We ran B2GP-PLYP-D3(BJ)//ωB97X-D3(BJ) on the gas-phase ion-pair formation e⁻ + Zr(NMe2)(OH)3 → Zr(OH)3⁺ + NMe2⁻ + e⁻ (remark: not checked against measurements) and found that its thermochemical reaction threshold ΔE(0 K) is 9.63 eV.
We ran PBE0-D3(BJ)//ωB97X-D3(BJ) on the gas-phase dissociative ionization e⁻ + mmp → CH3OCH2C(O)CH3⁺ + CH3 + 2 e⁻ (parent molecule: 1-methoxy-2-methyl-2-propoxyl radical) (remark: not checked against measurements) and found that its thermochemical reaction threshold ΔE(0 K) is 9.08 eV.
When the gas-phase dissociative electron attachment e⁻ + V(NEtMe)2 → V(NEtMe)⁻ + NEtMe is calculated with B2GP-PLYP-D3(BJ)//ωB97X-D3(BJ) (remark: not checked against measurements), the thermochemical reaction threshold ΔE(0 K) is 2.76 eV.
When the gas-phase electron-impact dissociative ionization SbFBr2 + e⁻ → F⁺ + SbBr2 + 2e⁻ is calculated with CCSD(T)//ωB97X-D3(BJ) (remark: not checked against measurements), the thermochemical reaction threshold ΔE(0 K) is 21.92 eV.